[r2SCAN] KPN2 (space group I-42d): elastic constant (C11) = 305 GPa, elastic constant (C12) = 54.6 GPa, elastic constant (C13) = 110 GPa, elastic constant (C33) = 207 GPa, elastic constant (C44) = 49.4 GPa, elastic constant (C66) = 72.6 GPa
[r2SCAN] RhMn2Ti3 (space group P4/mmm): elastic constant (C11) = 299 GPa, elastic constant (C12) = 103 GPa, elastic constant (C13) = 81.2 GPa, elastic constant (C33) = 325 GPa, elastic constant (C44) = 43.8 GPa, elastic constant (C66) = 59.1 GPa
[r2SCAN] PtRhNi (space group Cm): elastic constant (C46) = 3.2 GPa
[r2SCAN+rVV10] TeS (space group P1): elastic constant (C24) = -5.5 GPa, elastic constant (C25) = 0.0 GPa, elastic constant (C26) = 0.0 GPa, elastic constant (C34) = -3.0 GPa, elastic constant (C35) = -1.3 GPa, elastic constant (C36) = -0.8 GPa
[r2SCAN+rVV10] Ba6S5F (space group C2/m): elastic constant (C46) = 10.6 GPa
[r2SCAN] CaPdP (space group P-6m2): elastic constant (C11) = 180 GPa, elastic constant (C12) = 102 GPa, elastic constant (C13) = 48.4 GPa, elastic constant (C33) = 95.1 GPa, elastic constant (C44) = 32.8 GPa
[r2SCAN] RuOF (space group P42/m): elastic constant (C16) = -4.6 GPa
[r2SCAN] Mo2Nb3Ta2 (space group C2/m): elastic constant (C11) = 267 GPa, elastic constant (C12) = 187 GPa, elastic constant (C13) = 154 GPa, elastic constant (C22) = 294 GPa, elastic constant (C23) = 164 GPa, elastic constant (C33) = 291 GPa